| Crystal | Symmetry | Theory | Result | expt. |
|---|---|---|---|---|
| MgCd2ZnTe4 | I-4, No. 82 | HSE06 | theoretical least direct gap 2.08 eV | - |
| β-NaFeO2-type LiInS2 | - | HSE06 | theoretical least direct gap 3.35 eV | band gap = 3.57 eV (orthorhombic, direct) |
| GeAs4S7 | P-3m1 | HSE06+D3 | theoretical least direct gap 0.85 eV; density 4.30 g/cm³; energy above competing phases 125 meV/atom | - |
| NaCu3TiSe4 | P-43m, No. 215 | HSE06 | theoretical least direct gap 2.80 eV; theoretical band gap with spin-orbit coupling 2.37 eV; density 4.65 g/cm³; energy above competing phases -20 meV/atom | - |